Calculated properties

r2SCAN on HSE06 geometries predicts that a hafnium dopant on an aluminum site (HfAl) in sapphire (Al2O3) (defect charge 0, electron spin 1/2, point symmetry ~C3) has a net spin on all the Al atoms of 0.05 electrons, a net spin on all the Hf atoms of 0.61 electrons and a net spin on all the O atoms of 0.34 electrons.